Calculated properties

CO2 (P42/mnm), under 3 GPa
functional: HSE06+D3
remark: doubtful: two programs disagree under rVV10
volume strain ε_V: -18.70 %

hafnium niobium tungsten carbide (HfNb2WC3) (R3m), under 3 GPa
functional: r2SCAN
volume strain ε_V: -1.070 %

Zr8SiC3 (R-3m), at 8 GPa
functional: r2SCAN
volume strain ε_V: -6.516 %

PdRu6Sn4 (P3m1), at 3 GPa
functional: PBEsol
volume strain ε_V: -1.475 %

Sn2Re2Se5Te3 (P3m1), at 2 GPa
functional: r2SCAN+rVV10
volume strain ε_V: -4.554 %

In3GaTe2S2 (F222), at 6 GPa
functional: r2SCAN
remark: doubtful: the k-mesh, or the interpolation on it, may be too coarse
volume strain ε_V: -16.70 %

Ge3Te4 (R-3m), under 1 GPa
functional: r2SCAN+rVV10
volume strain ε_V: -2.519 %

ε-NbN (P63/mmc), at 6 GPa
functional: r2SCAN
volume strain ε_V: -1.817 %

barium zirconium titanium oxide (Ba4Zr3TiO12) (P4/mmm), under 8 GPa
functional: r2SCAN
volume strain ε_V: -4.276 %

Ti2VMo2 intermetallic (R-3m), under 6 GPa
functional: r2SCAN
volume strain ε_V: -3.179 %

strontium zirconium nitride (SrZrN2) (I-42d), under 3 GPa
functional: HSE06
volume strain ε_V: -4.056 %

Ti3MoPd2 intermetallic (P-3m1), under 8 GPa
functional: r2SCAN
volume strain ε_V: -4.088 %

potassium thallium iodide (KTlI2) (R-3m), under 6 GPa
functional: HSE06
volume strain ε_V: -22.84 %

Cu2SrSiS4 (P-42c), under 1.5 GPa
functional: HSE06
volume strain ε_V: -1.871 %

Pt2Si3 (P63/mmc), at 8 GPa
functional: r2SCAN
volume strain ε_V: -3.942 %

layered LiNiO2 (R-3m), at 4 GPa
functional: r2SCAN
volume strain ε_V: -2.609 %